Formula & Symmetry & Functional & Remark & Maximum effective mass of holes over all directions with the HSE06 hybrid functional [m_0] \\
\hline
BaZnAsF & P4/nmm, No. 129 & HSE06 & or more & 50 \\